- nitrogen vacancy near the Al2SiO5/GaN(0001) interface, depth 1.5 Å in GaN, interface 1 = Ga-polar (0001) GaN meeting Al2SiO5, 4 Ga nearest neighbours: TASK (remark: one site in one model; the defect moves or rebonds away from this site; includes a wider rearrangement of the stack; not converged with the cell's size; the same calculation in HSE06 missed its lab check) transition level above valence band of GaN (+3/+1) 2.12 eV
- fluorinated monoclinic HfO2(001) with a bridging-F coverage of 7.6 nm⁻², recoil ejection of HfF2 from the surface, whole HfF2 group kicked away from the surface along its normal, ligands shared with neighbours included, 4 Hf-O and 2 F-Hf surface bonds, Hf 1.13 Å below the topmost atom, 1.06 nm² slab cell at 0 K: r²SCAN+rVV10 on r²SCAN geometries (remark: not checked against measurements) frozen-atom removal energy (to take neutral HfF2 far away with every atom frozen) 18.12 eV
- amorphous InGaZnO4 (cooled at 3 K/ps), O atom (bonded to 1 In, 1 Ga and 2 Zn; 2.83 Å from the defect) at an O vacancy with one H 2.2 Å away (charge -1; as H on metal; the missing O was bonded to 1 In, 1 Ga and 2 Zn; the metals nearest to the vacant site are Ga at 1.7 Å, Zn at 1.8 Å, Zn at 2.3 Å, In at 2.4 Å and Zn at 2.9 Å): DFT-r2SCAN (remark: not checked against measurements; a learned potential made the glass; metals trap two of the electrons, and in HSE06 such forms are almost never as stable as charge +1; without the cell's charged background, about 0.2 eV higher per unit of positive charge; with the core hole its sign may differ) initial-state O 1s binding-energy shift (relative to its element's mean in the defect-free film) 0.09 eV, initial-state O 1s binding-energy shift (relative to the same atom without the defect) -0.03 eV
- pristine β-Ga2O3(010), Si atom (in Cl2Si; bonded to 2 Cl, and to 2 O of the surface) of reacted SiCl4 (split into Cl2Si (on O) and 2 × Cl (on Ga)), surface coverage 0.73 nm⁻²: PBEsol ΔSCF on r²SCAN+rVV10 geometries (remark: not checked against measurements; the surface is metastable, as it has a lower form; other products may be lower) core-level Si 2p3/2 binding-energy shift (relative to Si bonded to 4 Cl in gaseous SiCl4) -1.51 eV
- diamond (C), substitutional Y dopant (Y_C), charge-neutral, 1 unpaired spin: PBEsol (partly with r²SCAN force constants) + T-matrix (remark: not checked against measurements; leaves out scattering by the defect's spin or reorientation; from a small supercell, whose images affect the defect strongly; rough, as an atom is too loosely held to be harmonic; rough, as its distortion may be an artifact of one k-point) lowest resonant phonon-scattering frequency (sharp or broad, from the scattering phase shifts) 1.5 THz
- amorphous indium-zinc oxide (2:1 In:Zn), In atom (with a share of the trapped electrons; neighbours O at 2.08, 2.22, 2.36 and 2.56 Å; nearest metal Zn at 3.11 Å; 2.16 Å from the defect) at interstitial H (charge -1; as a hydroxyl; nearest metals In at 2.2 Å, In at 2.5 Å, Zn at 2.5 Å, In at 2.9 Å and Zn at 3.2 Å): DFT-r2SCAN (remark: not checked against measurements; a learned potential made the glass; it may ionize in a larger cell; metals trap two of the electrons, and in HSE06 such forms are almost never as stable as charge +1; without the cell's charged background, about 0.2 eV higher per unit of positive charge; with the core hole its sign may differ) initial-state In 1s binding-energy shift (relative to its element's mean in the defect-free film) 0.51 eV, initial-state In 1s binding-energy shift (relative to the same atom without the defect) 0.36 eV
- hydroxylated tetragonal SrTiO3(001) (SrO termination, reconstructed) with Sr-Sr bridging OH and lattice OH, after replacing 0.8 OH per nm² with Br, 1.21 nm^2 surface supercell: HSE06//r²SCAN+rVV10 highest occupied level of the slab's upper half (relative to vacuum) -6.50 eV, lowest unoccupied level of the slab's upper half (relative to vacuum) -2.81 eV
- clean rutile TiO2 (110) surface, ordered monolayer of the carboxylic acid C12H22O2 (R-COOH → RCOO* + H*, R = undec-10-enyl, H* on a surface anion), 2.61 × 10¹⁴ molecules/cm², 1 per cell: BEEF-vdW on rev-vdW-DF2 geometries (remark: not checked against measurements; sensitive to the slab's thickness) reaction energy per molecule (from the uncoated surface and the gas, negative if favourable) -1.90 eV